Simulation summary

1. ordered Rb0.5Na0.5Cu2Cl2I (space group Pm, no. 6): r2SCAN volume 25.5 A^3/atom
2. Ga5AlP2Sb4 (space group C2, no. 5): r2SCAN volume 25.7 A^3/atom